Q: What does DFT (r2SCAN) give for Ca2PtZn5 [Cmcm]?
A: The average Bader charge of Ca is 1.41 e, the average Bader charge of Pt is -1.51 e and the average Bader charge of Zn is -0.26 e.

Task: estimate the DFT (r2SCAN) result for AgLaY [I4mm].
Answer: occupation n_5d per La atom 2.4, occupied La 5d band centre relative to E_F -1.18 eV, occupation n_4f per La atom 0.1, occupied La 4f band centre relative to E_F -0.83 eV, occupation n_4d per Y atom 2.0 and occupied Y 4d band centre relative to E_F -1.24 eV

Task: estimate the DFT (r2SCAN) result for AgF6LiSi [P-31c].
Answer: effective mass of electrons 0.66 m_e

Q: What does r2SCAN+SOC give for KPb2Rb3Zn2 [Pm]?
A: The r2SCAN gap with SOC is 0.52 eV.

Q: What does DFT (r2SCAN) give for Au6CaMg [Pmm2]?
A: The absorptive part of the interband relative permittivity at 0.5 eV is 95, the absorptive part of the interband relative permittivity at 0.75 eV is 63, the absorptive part of the interband relative permittivity at 1 eV is 39, the absorptive part of the interband relative permittivity at 1.25 eV is 26, the absorptive part of the interband relative permittivity at 1.5 eV is 19 and the absorptive part of the interband relative permittivity at 2 eV is 8.7.

Q: What does hybrid DFT (HSE06) give for CoO6Sr2Ta [C2/m]?
A: The theoretical E_g is 3.97 eV.

Q: What does DFT (r2SCAN) give for C2Hf3In MAX phase?
A: The plasma frequency ω_p is 3.62 eV, the square root of the mean-square Fermi velocity is 5.89 ×10⁵ m/s, the bulk resistivity × electron mean free path is 23.4 ×10⁻¹⁶ Ω m², the minimum plasma frequency is 1.48 eV, the plasma frequency along the direction where it is highest is 4.31 eV and the ρλ along the most favorable axis is 16.8 ×10⁻¹⁶ Ω m².

Q: What does DFT (r2SCAN) give for GaPt5Ti [P4/mmm]?
A: The occupation n_3d per Ti atom is 2.7, the occupied Ti 3d band centre relative to E_F is -2.93 eV, the occupation n_5d per Pt atom is 9.0, the occupied Pt 5d band centre relative to E_F is -3.41 eV, the occupation n_4s per Ga atom is 1.2 and the occupied Ga 4s band centre relative to E_F is -7.37 eV.